DFT results

Within r²SCAN+rVV10 with HSE06 band edges, I41/amd Sn(110) on R-3m Ba2NF(10-14) (remark: this method failed a lab check: a barrier's change between two metals on one substrate) is found to have an electron barrier of 0.534 eV and a hole barrier of 1.31 eV.
Within r²SCAN+rVV10 with HSE06 band edges, a cubic LaBi(100)/monoclinic AlGa<sub>3</sub>N<sub>4</sub>(010) [wurtzite (11-20)] Schottky contact (remark: this method failed a lab check: a barrier's change between two metals on one substrate) is found to have an electron barrier of 1.29 eV and a hole barrier of 2.44 eV.
Within r²SCAN+rVV10 with HSE06 band edges, a hexagonal YSi<sub>2</sub>(11-20)/InSe(0001) [P6<sub>3</sub>/mmc] Schottky contact (remark: this method failed a lab check: a barrier's change between two metals on one substrate) is found to have an electron barrier of -0.451 eV and a hole barrier of 1.57 eV.
a hexagonal Ti<sub>2</sub>AlN(0001)/cubic SnF<sub>3</sub>(100) Schottky contact, lattice match 2 was studied in r²SCAN+rVV10 with HSE06 band edges (remark: this method failed a lab check: a barrier's change between two metals on one substrate), where its electron barrier equals 0.862 eV and its hole barrier equals 3.11 eV.
Within r²SCAN+rVV10 with HSE06 band edges, a Ni(110) contact to 1L MoTe<sub>2</sub> (remark: this method failed a lab check: a barrier's change between two contacts, against spectra) is found to have an electron barrier of 0.710 eV and a hole barrier of 0.666 eV.
a monoclinic MoO<sub>2</sub>(010)/trigonal ZrS<sub>2</sub>(0001) Schottky contact was studied in r²SCAN+rVV10 with HSE06 band edges (remark: this method failed a lab check: a barrier's change between two metals on one substrate), where its electron barrier equals 0.249 eV and its hole barrier equals 1.42 eV.
Within r²SCAN+rVV10 with HSE06 band edges, P4/mmm TiAlN2(001) [rock salt (100)] on Cmc21 Gd3GaO6(110) (remark: this method failed a lab check: a barrier's change between two metals on one substrate; 4f levels left out) is found to have an electron barrier of 0.458 eV and a hole barrier of 4.87 eV.
the InGaP<sub>2</sub>(110)/MoSi<sub>2</sub> interface was studied in r²SCAN with HSE06 band edges (remark: this method failed a lab check: a barrier's change between two contacts on one III–V crystal; this method failed a lab check: a barrier's change between two nitrides or other such compounds on Si or Ge), where its electron barrier equals 0.594 eV and its hole barrier equals 1.14 eV.
Within r²SCAN+rVV10 with HSE06 band edges, a cubic FeNi<sub>3</sub>(100)/tetragonal KAlF<sub>4</sub>(001) Schottky contact (remark: this method failed a lab check: a barrier's change between two metals on one substrate) is found to have an electron barrier of 6.00 eV and a hole barrier of 3.70 eV.
Fm-3m Ag(111) on F-43m BeSe(111)A, fit 3 was studied in r²SCAN+rVV10 with HSE06 band edges (remark: this method failed a lab check: a barrier's change between two metals on one substrate), where its electron barrier equals 1.72 eV and its hole barrier equals 1.61 eV.
Within r²SCAN+rVV10 with HSE06 band edges, a cubic Pd(110)/tetragonal ZnSnP<sub>2</sub>(110) Schottky contact (remark: this method failed a lab check: a barrier's change between two metals on one substrate) is found to have an electron barrier of 1.16 eV and a hole barrier of 0.561 eV.
a cubic Al(111)/cubic HfO<sub>2</sub>(111) Schottky contact was studied in r²SCAN+rVV10 with HSE06 band edges (remark: this method failed a lab check: a barrier's change between two metals on one substrate), where its electron barrier equals 1.37 eV and its hole barrier equals 4.06 eV. Experimentally, Al on HfO2 has a Schottky barrier for electrons of 1.28 eV (film).
Within r²SCAN+rVV10 with HSE06 band edges, NiAl(110) bonded to Zr-terminated orthorhombic perovskite-type CaZrO<sub>3</sub>(010) is found to have an electron barrier of 2.09 eV.
Within r²SCAN+rVV10 with HSE06 band edges, an orthorhombic CuTe(001)/trigonal Mg<sub>3</sub>Sb<sub>2</sub>(0001) Schottky contact (remark: this method failed a lab check: a barrier's change between two metals on one substrate) is found to have an electron barrier of 0.817 eV and a hole barrier of -0.299 eV.
Within r²SCAN+rVV10 with HSE06 band edges, a NiAl(110) contact to 1L TiS<sub>3</sub> (remark: this method failed a lab check: a barrier's change between two contacts, against spectra) is found to have an electron barrier of 0.131 eV and a hole barrier of 0.985 eV.
Pnma Co2Si(100) on P2/c InTaO4(010) was studied in r²SCAN+rVV10 with HSE06 band edges (remark: this method failed a lab check: a barrier's change between two metals on one substrate), where its electron barrier equals 1.69 eV and its hole barrier equals 3.67 eV.
a hexagonal SrPd<sub>5</sub>(0001)/cubic CaF<sub>2</sub>(110) Schottky contact was studied in r²SCAN+rVV10 with HSE06 band edges (remark: this method failed a lab check: a barrier's change between two metals on one substrate), where its electron barrier equals 3.18 eV and its hole barrier equals 6.31 eV.
Within r²SCAN+rVV10 with HSE06 band edges, a tetragonal Ti<sub>5</sub>Si<sub>4</sub>(001)/cubic BaSnO<sub>3</sub>(100) Schottky contact (remark: this method failed a lab check: a barrier's change between two metals on one substrate) is found to have an electron barrier of -0.647 eV and a hole barrier of 3.23 eV.
Within r²SCAN+rVV10 with HSE06 band edges, a tetragonal ZrS(001)/cubic InAs(110) Schottky contact (remark: this method failed a lab check: a barrier's change between two metals on one substrate) is found to have an electron barrier of -0.344 eV and a hole barrier of 0.635 eV.
Ag(111) bonded to rock salt-type KBr(001) was studied in r²SCAN+rVV10 with HSE06 band edges, where its electron barrier equals 2.47 eV. When Ag on KBr is measured, the Schottky barrier for electrons is 4.3 eV (single crystal, internal photoemission threshold).
Within r²SCAN+rVV10 with HSE06 band edges, Pt(001) bonded to rock salt-type LiF(001) is found to have an electron barrier of 7.63 eV.
a cubic MgAu(100)/monoclinic MgMoO<sub>4</sub>(110) Schottky contact was studied in r²SCAN+rVV10 with HSE06 band edges (remark: this method failed a lab check: a barrier's change between two metals on one substrate), where its electron barrier equals 0.523 eV and its hole barrier equals 4.59 eV.
Within r²SCAN+rVV10 with HSE06 band edges, Pd(111) on ZrO2(100) (polar orthorhombic hafnia structure) is found to have an electron barrier of 1.98 eV.
Within r²SCAN with HSE06 band edges, the BP(110)/Ag interface (remark: this method failed a lab check: a barrier's change between two contacts on one III–V crystal; this method failed a lab check: a barrier's change between two nitrides or other such compounds on Si or Ge) is found to have an electron barrier of 1.18 eV and a hole barrier of 0.769 eV.
Within r²SCAN+rVV10 with HSE06 band edges, Cu(111) bonded to thortveitite-type Y<sub>2</sub>Si<sub>2</sub>O<sub>7</sub>(110) is found to have an electron barrier of 2.54 eV.
a hexagonal YSi<sub>2</sub>(10-10)/orthorhombic CaCl<sub>2</sub>(010) Schottky contact, lattice match 2 was studied in r²SCAN+rVV10 with HSE06 band edges (remark: this method failed a lab check: a barrier's change between two metals on one substrate), where its electron barrier equals 3.02 eV and its hole barrier equals 4.02 eV.
Within r²SCAN with HSE06 band edges, the Si(001)/V<sub>3</sub>Si interface is found to have an electron barrier of 0.455 eV and a hole barrier of 0.664 eV.
Cmcm ScGe2(021) on R3m InGaZnO4(11-20) was studied in r²SCAN+rVV10 with HSE06 band edges (remark: this method failed a lab check: a barrier's change between two metals on one substrate), where its electron barrier equals 0.00716 eV and its hole barrier equals 2.98 eV.
Within r²SCAN+rVV10 with HSE06 band edges, a cubic V(110)/orthorhombic BaTiO<sub>3</sub>(100) Schottky contact, lattice match 2 (remark: this method failed a lab check: a barrier's change between two metals on one substrate) is found to have an electron barrier of 0.162 eV and a hole barrier of 3.35 eV.
Within r²SCAN+rVV10 with HSE06 band edges, Pm-3m LaZn(110) on C2/m Lu2Si2O7(110) (remark: this method failed a lab check: a barrier's change between two metals on one substrate) is found to have an electron barrier of 1.55 eV and a hole barrier of 5.18 eV.
Within r²SCAN+rVV10 with HSE06 band edges, a cubic Ti<sub>3</sub>AlN(100)/tetragonal HfO<sub>2</sub>(001) Schottky contact (remark: this method failed a lab check: a barrier's change between two metals on one substrate) is found to have an electron barrier of 1.20 eV and a hole barrier of 5.10 eV.
a cubic Cu(110)/rhombohedral LaSb<sub>5</sub>O<sub>12</sub>(10-14) Schottky contact was studied in r²SCAN+rVV10 with HSE06 band edges (remark: this method failed a lab check: a barrier's change between two metals on one substrate), where its electron barrier equals 1.50 eV and its hole barrier equals 3.21 eV.